First-principles data

- In3PAsSb in Cm: DFT (r2SCAN) atomic volume 29.6 Å³ per atom
- InCu3O2 in R-3m: MACE-MPA-0 (machine-learned potential) stiffness matrix element C11 59.45 GPa, stiffness matrix element C12 50.15 GPa, stiffness matrix element C13 29.75 GPa, stiffness matrix element C33 43.29 GPa, stiffness matrix element C44 -4.95 GPa
- ordered W0.5Mo0.5Si2 in Cmmm: DFT-LDA D(E) averaged from about 0.2 eV below to about 0.2 eV above E_F 0.088 states/eV per atom
- ordered InP0.25As0.75 in Amm2: SevenNet-l3i5 (machine-learned potential) atomic volume 28.9 Å³ per atom
- YRu2Si2 in I4/mmm, Hf substituting for Y, 1 in 5: WC D(E) averaged from about 0.4 eV below to about 0.4 eV above E_F 0.482 states/eV per atom
- CaAgAs in P63/mmc, (11-20) surface, 4.4 Å film: DFT (PBEsol) E_surf 0.90 J/m²
- Na3H6VO7 in R3, neutral Na vacancy, 34-atom cell, from the pure elements: AM05 (remark: doubtful: it includes the strain energy of another functional's geometry) E_f 4.58 eV
- Al3CuNi in P3m1: SevenNet-l3i5 (machine-learned potential) incompressibility 126 GPa